Calculated properties

formula; space group; system; functional; ΔH_f of the defect at E_F = E_VBM + E_g/2 in its most favorable growth limit [eV]; energy to form the interstitial from its elemental reservoir at a mid-gap Fermi level [eV]
Bi2OS2; P4/nmm, #129; Na interstitial (Na(i)); the study of a defect (r2SCAN+rVV10, against HSE06's band edges); 1.61; -0.42